DFT results

A neutral O vacancy (site 4 of 4) in GeHf3O8 (C2) (24-atom cell, from the pure elements) was studied in DFT-PBE (remark: doubtful), where its formation energy equals 4.22 eV.
Within RPBE, a Sb atom occupying a Sn lattice site (Sb_Sn) in SnGe₃ (P3m1, No. 156) (dopant: Sb, 25%) (remark: doubtful) is found to have an electronic DOS in a window of about ±0.4 eV centered on the Fermi energy of 0.227 states/eV per atom.